Calculated properties

Mg5O4(OH)2 (space group P-3m1)
functional: r²SCAN+rVV10
bulk modulus K: 102 GPa